Computed values

crystal, system, functional, remark, result
the reaction cyclo[CH(SiI3)CHCHCHCH]* → (Cp)* + SiI3* on Si/Ti-terminated C54-TiSi2(131) (axes a < b < c), -, RPBE//rev-vdW-DF2, it probably has a faster way to split, energy barrier for the surface reaction from the adsorbed initial state 0.02 eV; transition-state energy referenced to the vapour-phase reactant -0.47 eV
reconstructed bare monoclinic HfO2(001) with 0.9 nm⁻² of O sites then each taken by 2 Cl, "recoil ejection of Cl from the surface, kick along the outward normal to the Cl atom, which has 1 Cl-Hf bond to the surface and is outermost, 1.06 nm² cell at 0 K, one trajectory after a recoil of 6.837 eV", r2SCAN molecular dynamics, the fragment may still share charge with the slab where its flight was stopped, increase in potential energy at t = 8.82 fs 0.74 eV; increase in potential energy at t = 18.62 fs 1.92 eV; increase in potential energy at t = 27.73 fs 2.80 eV; increase in potential energy at t = 39.95 fs 3.61 eV; increase in potential energy at t = 53.72 fs 4.23 eV; increase in potential energy at t = 69.08 fs 4.70 eV
Si-Si bond cleavage in Si(SiH3)2F-SiH3 (a cluster model of silicon) by NH2O⁻ in aqueous solution, "3 further explicit waters, etchant at 1 mol/L, associative path", LC-ωPBE-D3(BJ)/SMD//B3LYP-D4, "this method missed its lab check; no saddle was found, so a constrained structure stands in for it", ΔG of TS1 for Si-O bond formation at 25 °C with respect to the separate reactants 30.7 kJ/mol
amorphous InGaZnO_x (In/Ga/Zn molar ratio 1/4/1), "Ga atom (bonded to 4 O at 1.80 to 1.88 Å), defect-free, quenched sample 5", HSE06 on r2SCAN geometries, such values missed their lab check; a learned potential made the glass, C_Q (e²qQ/h) of ⁷¹Ga -17.6 MHz